Within r²SCAN, TaNi7 (Fm-3m) (-1.5% uniaxial strain along [110]) (remark: doubtful) is found to have a net spin moment of 0.3 μB per atom.
Within PBEsol, Ti$_2$PtNiCu$_2$Al$_2$ (P$\bar{4}$m2) is found to have a B$_0$ of 172 GPa.
Within PET-OMat-S (machine-learned potential), HfRhPdZn (I-4m2) is found to have a ΔH$_f$ of -0.8 eV/atom.
Within PBEsol, NiRhAl$_4$ (P3m1) is found to have a mean atomic volume of 14 Å3/atom.
Tl$_2$SnH$_5$F (I4mm) was studied in optPBE-vdW, where its strong-absorption onset (α = 10 μm⁻¹) equals 3.010 eV, its R(589 nm) equals 19.40 %, its real part of the complex refractive index at 589 nm equals 2.570, its k (589 nm) equals 0.092, its real part of the complex refractive index at 193 nm equals 1.382 and its k (193 nm) equals 1.837.
Within vdW-DF-C09, WRuCu (I4mm) is found to have a density of states within about 0.2 eV of the Fermi energy of 0.936 states/eV per atom and an average Fermi velocity of 2.186 10⁵ m/s.
Within evGW0@r2SCAN, ZnMn2SnO6 (R3) (spins ferromagnetic) is found to have a calculated electronic band gap of 0.9 eV.
MgCaSTe (Amm2) was studied in r²SCAN, where its effective mass of electrons equals 0.25 m₀.
Within HSE06, Sb$_2$Ga$_2$NAs$_3$ (P3m1) (remark: doubtful: it includes the strain energy of another functional's geometry) is found to have a ΔH$_f$ of 0.2 eV/atom.
TlInB$_2$O$_6$ (R$\bar{3}$) was studied in r²SCAN, where its length of lattice vector a equals 4.918 Å, its c-axis length equals 15.81 Å, its mass per unit volume equals 6.573 g/cm^3, its mean nearest-neighbour (NN) spacing equals 1.546 Å, its min. In–1NN distance equals 2.166 Å and its first-shell In bond distance (max.) equals 2.166 Å.
Within SevenNet-0 (machine-learned potential), AuTaCl$_6$ (R$\bar{3}$) is found to have a ΔH$_f$ of -1.0 eV/atom.
HfMnIrSn (F$\bar{4}$3m) was studied in PBEsol, where its Hill-averaged shear modulus G$_H$ equals 103.6 GPa, its Hill-averaged Young's modulus equals 267.5 GPa, its elastic modulus C$_{11}$ equals 342.2 GPa, its elastic modulus C$_{12}$ equals 148.8 GPa and its elastic modulus C$_{44}$ equals 108.5 GPa.
Ga$_4$Al$_4$P$_5$As$_3$ (Pmm2) was studied in r²SCAN, where its strong-absorption onset (α = 10 μm⁻¹) equals 2.969 eV, its R(589 nm) equals 29.53 %, its real part of the complex refractive index at 589 nm equals 3.379, its k (589 nm) equals 0.063 and its k (193 nm) equals 2.902.
Within PBEsol+DMFT, Nb2W5 (R-3m) is found to have a largest paramagnetic-state d-shell local moment at long times of 0.054 Bohr magnetons, a largest instantaneous d-shell magnetic moment of 1.702 Bohr magnetons and a quasiparticle mass enhancement of 1.021.
HfZr$_3$Co$_4$Fe$_4$In$_4$ (P$\bar{4}$3m) was studied in mBEEF (remark: doubtful: the gap is so narrow that the bands may be inverted), where its reciprocal of the direction-averaged inverse hole effective mass equals 0.223 m₀.
Within HSE06+D3(BJ), Ti$_2$SiAsTe$_2$ (P$\bar{4}$m2) is found to have a B$_0$ of 75 GPa.